Simulation summary

atomic H adsorbed on Ir(211) precovered with 2.2 (EtCp) per nm², 1.82 nm² cell
functional: rev-vdW-DF2
adsorbate net charge from Bader charge analysis: -0.15 e
adsorbate-induced work function change: 0.03 eV
wavenumber of the stiffest harmonic adsorbate mode: 2059 cm-1

NH₂ on Ru(101̄5) precovered with 1.8 ethylbenzene molecules per nm², 1.69 nm² cell, PhEt: ethylbenzene
functional: rev-vdW-DF2
adsorbate net charge from Bader charge analysis: -0.38 e
adsorbate-induced work function change: -0.11 eV
wavenumber of the stiffest harmonic adsorbate mode: 3422 cm-1

SiH₂I₂(ads) on HfSi(210) (Si-term., b < c < a)
functional: rev-vdW-DF2
remark: an adsorbate has partly split; some starts fell apart, so it may be short-lived
adsorbate net charge from Bader charge analysis: -1.01 e
adsorbate-induced work function change, one adsorbate per 1.07 nm²: 0.64 eV
wavenumber of the stiffest harmonic adsorbate mode: 2100 cm-1

dicobalt hexacarbonyl tert-butylacetylene adsorbed on bare hexagonal La2O3(0001), associative (non-dissociative) adsorption at 0.83 nm⁻²
functional: r²SCAN+rVV10
Q_Bader(adsorbate), net: -0.34 e
E_vac(after adsorption) − E_vac(before adsorption): 0.91 eV